Simulation summary

HSE06 gives ordered In0.75Ga0.25P0.75Sb0.25 (space group #38) a computed direct band gap of 0.838 eV, a harmonic average of the effective mass of holes over crystal directions of 0.144 m0, a modulus of rigidity (Hill average) of 35.08 GPa, a Hill-averaged Young's modulus of 89.12 GPa, a Poisson's ratio (Voigt–Reuss–Hill average) of 0.270 and an empirically estimated Vickers hardness of 5.297 GPa.